Calculated properties

the gas-phase dissociative ionization e⁻ + TaHF3 → TaF3 + H⁺ + 2 e⁻ by ωB97M-V//ωB97X-D3(BJ) (remark: not checked against measurements) → thermochemical threshold energy at 0 K 16.01 eV
gas-phase dissociative attachment (e + NbO(OH)3 → OH⁻ + NbO(OH)2) by ωB97M-V//ωB97X-D3(BJ) (remark: not checked against measurements) → thermochemical threshold energy at 0 K 3.36 eV